DFT results

Crystal & Case & Theory & Remark & Result \\
\hline
a-HfO$_{2}$ on a-Al$_{2}$O$_{3}$ & O atom (bonded to 3 Hf at 2.03 to 2.18 Å; 3.8 Å from the defect's centre; 3.9 Å into the amorphous HfO2 from the interface) at an O vacancy (charge -2; 0.5 Å into the amorphous HfO2 from the interface) in a stack & HSE06 ΔSCF & atoms' shifts narrowly missed their lab check; one small model of the interface; includes a wider rearrangement of the stack & core-level O 1s binding-energy shift (relative to the same atom without the defect) -0.89 eV \\
Sb_i in a-SiBCN:H (8% H) & in the 0 charge state, mean over the most stable site of each cell & PBEsol on r2SCAN geometries & not checked against measurements; the glass is a bond-switching model; the guest binds to a flaw of the glass in some cells; the glass settled further in some cells; an electronic state is unsure & solution energy (against bulk Sb) 1.51 eV; solution energy (against a free Sb atom) -1.59 eV \\